DFT results

HSE06 (partly with r²SCAN force constants) + T-matrix and Boltzmann transport predicts that As on C's site in 4H-SiC (P63mc) (4H polytype, hexagonal (h) C site, charge +1, no free-carrier scattering, averaged over directions) (remark: the same calculation in r2SCAN missed its lab check on dopants that give free carriers; the defect's scattering is probably a little low) has a defect density required to reduce the lattice thermal conductivity by 10% at 300 K of 2.3e+18 cm⁻³ and a defect density required to reduce the lattice thermal conductivity by 50% at 300 K of 5.5e+19 cm⁻³.
HSE06 (partly with r²SCAN force constants) + T-matrix and Boltzmann transport gives Cu at the In position (Cu_In) in cubic In₂O₃ (In position of site symmetry S₆, defect charge +2, electron-phonon scattering not included) (remark: the same calculation in r2SCAN missed its lab check on dopants that give free carriers; the defect's scattering is probably a little low) a defect density required to reduce the lattice thermal conductivity by 10% at 300 K of 1.2e+20 cm⁻³.
PBEsol (partly with r²SCAN force constants) + T-matrix and Boltzmann transport gives Re on a lattice site (Re_Si) in Si (-1 charge state, excluding phonon scattering by free carriers) (remark: the same calculation in r2SCAN missed its lab check on dopants that give free carriers; from a small supercell, whose images affect the defect strongly) a defect density required to reduce the lattice thermal conductivity by 10% at 300 K of 1.7e+18 cm⁻³ and a defect density required to reduce the lattice thermal conductivity by 50% at 300 K of 4.6e+19 cm⁻³.
r²SCAN + T-matrix and Boltzmann transport predicts that Cl on As's site in zinc-blende AlAs (F-43m) (charge +2, no free-carrier scattering) (remark: this method missed its lab check on dopants that give free carriers; the defect's scattering is probably a little low; rough, as an atom is too loosely held to be harmonic) has a defect density required to reduce the lattice thermal conductivity by 10% at 300 K of 1.8e+18 cm⁻³ and a defect density required to reduce the lattice thermal conductivity by 50% at 300 K of 2.8e+19 cm⁻³.
PBEsol (partly with r²SCAN force constants) + T-matrix and Boltzmann transport gives P at the O position (P_O) in ZnO (uncharged defect with 1 unpaired spin, mean over directions) (remark: the same calculation in r2SCAN missed its lab check; leaves out scattering by the defect's spin or reorientation; the change in the bonds probably reaches beyond the atoms calculated; sensitive to a small gap between the defect's levels) a defect density required to reduce the lattice thermal conductivity by 10% at 300 K of 1.1e+19 cm⁻³ and a defect density required to reduce the lattice thermal conductivity by 50% at 300 K of 1.8e+20 cm⁻³.
HSE06 (partly with r²SCAN force constants) + T-matrix and Boltzmann transport predicts that Cr on B's site in cubic BAs (F-43m) (charge +1, 2 unpaired electrons, no free-carrier scattering) (remark: the same calculation in r2SCAN missed its lab check on dopants that give free carriers; leaves out scattering by the defect's spin or reorientation; from a small supercell, whose images affect the defect strongly) has a defect density required to reduce the lattice thermal conductivity by 10% at 300 K of 3.6e+17 cm⁻³ and a defect density required to reduce the lattice thermal conductivity by 50% at 300 K of 3.8e+18 cm⁻³.
r²SCAN + T-matrix and Boltzmann transport predicts that P on O's site in wurtzite BeO (P63mc) (neutral, 1 unpaired electron, averaged over directions) (remark: this method missed its lab check; leaves out scattering by the defect's spin or reorientation; the change in the bonds probably reaches beyond the atoms calculated) has a defect density required to reduce the lattice thermal conductivity by 10% at 300 K of 4.5e+18 cm⁻³ and a defect density required to reduce the lattice thermal conductivity by 50% at 300 K of 5.1e+19 cm⁻³.
r²SCAN + T-matrix and Boltzmann transport gives Sc on Ga's site in ZnInGaO4 (R3m) (ordered model, neutral, averaged over directions) (remark: this method missed its lab check; the real, disordered material conducts heat much less well) a defect density required to reduce the lattice thermal conductivity by 10% at 300 K of 5.4e+20 cm⁻³.